The neutral Ga$_{\mathrm{Ni}}$ defect (site 1 of 3) in Y$_2$Ni$_4$Ga$_3$Si in P$\bar{4}$m2, #115 (30-atom host supercell, chemical potentials taken from the elemental phases) was studied in MACE-MPA-0 (machine-learned potential), where its defect formation energy equals 0.10 eV.

Within r2SCAN+SOC, the neutral V$_{\mathrm{Al}}$ defect (5-fold site) in CaPtPdAl$_2$ in P4/nmm, #129 (30-atom host supercell, chemical potentials taken from the elemental phases) (remark: doubtful: it includes the strain energy of another functional's geometry) is found to have a defect formation energy of 1.92 eV.

The neutral V$_{\mathrm{Pt}}$ defect in SrPtGa$_6$ in P4/mmm, #123 (32-atom host supercell, chemical potentials taken from the elemental phases) was studied in DFT-PBEsol, where its defect formation energy equals 2.69 eV.

Within DFT (r2SCAN), the neutral V$_{\mathrm{Pt}}$ defect in MnFe$_2$Pt$_2$Ni$_5$ in C2/m, #12 (30-atom host supercell, chemical potentials taken from the elemental phases) is found to have a defect formation energy of 2.01 eV.

The neutral V$_{\mathrm{Ca}}$ defect in Ca$_2$Y$_3$S$_6$ in C2/m, #12 (33-atom host supercell, chemical potentials taken from the elemental phases) was studied in DFT (r2SCAN), where its defect formation energy equals 2.37 eV.

Within vdW-DF2, the neutral Se$_{\mathrm{i}}$ defect in Cr$_3$GaTiSe$_8$ in R3m, #160 (26-atom host supercell, chemical potentials taken from the elemental phases) (remark: doubtful: it includes the strain energy of another functional's geometry) is found to have a defect formation energy of 3.18 eV.

Within r2SCAN+rVV10, the neutral Vac$_{\mathrm{Pt}}$ defect (next to 8 Pt and 4 V) in VPt$_6$Pd in P4/mmm, #123 (32-atom host supercell, chemical potentials taken from the elemental phases) (remark: doubtful: it includes the strain energy of another functional's geometry) is found to have a defect formation energy of 1.39 eV.

Within r2SCAN+D3(BJ), a neutral S-on-Se antisite (site 4 of 8) in TiSn4S2Se8 in P3m1 (45-atom cell, from the pure elements) is found to have a defect formation energy of -0.28 eV.

Within DFT-PBEsol, the neutral V$_{\mathrm{Pd}}$ defect (8-fold site) in LaPd$_4$Zn in Cmmm, #65 (36-atom host supercell, chemical potentials taken from the elemental phases) is found to have a defect formation energy of 1.77 eV.

The neutral V$_{\mathrm{S}}$ defect (site 1 of 4) in ordered Cd$_{0.25}$Zn$_{0.75}$S in R3m, #160 (32-atom host supercell, chemical potentials taken from the elemental phases) was studied in r2SCAN+D3(BJ)-ATM, where its defect formation energy equals 4.26 eV.

A neutral O vacancy in SrPtPoO6 in P312 (27-atom cell, from the pure elements) was studied in DFT (r2SCAN), where its defect formation energy equals 2.25 eV.

The neutral V$_{\mathrm{Zn}}$ defect (site 1 of 7) in Au$_3$Zn$_{13}$ in Amm2, #38 (32-atom supercell, Zn-rich conditions) was studied in DFT (r2SCAN) (remark: doubtful), where its defect formation energy equals 0.12 eV.

A neutral K-on-Rb antisite (next to 4 Bi, 1 Cs, 3 K and 3 Rb) in CsRb3K2Bi2 in P3m1 (32-atom cell, from the pure elements) was studied in DFT (LDA) (remark: doubtful: it includes the strain energy of another functional's geometry), where its defect formation energy equals 0.05 eV.

Within DFT-PBEsol, the neutral V$_{\mathrm{Ca}}$ defect in Ca$_3$Ni$_4$Si$_4$ in I$\bar{4}$3m, #217 (33-atom host supercell, chemical potentials taken from the elemental phases) is found to have a defect formation energy of 2.36 eV.

The neutral P$_{\mathrm{Al}}$ defect in Ga$_2$AlBP$_4$ in P3m1, #156 (32-atom host supercell, chemical potentials taken from the elemental phases) was studied in r2SCAN+rVV10 (remark: doubtful), where its defect formation energy equals 2.87 eV.

Within MS-B86bl, the neutral Cl$_{\mathrm{i}}$ defect in Ca$_2$NiTe$_4$O$_{10}$Cl$_2$ in P$\bar{1}$, #2 (38-atom host supercell, chemical potentials taken from the elemental phases) (remark: doubtful: it includes the strain energy of another functional's geometry) is found to have a defect formation energy of 2.02 eV.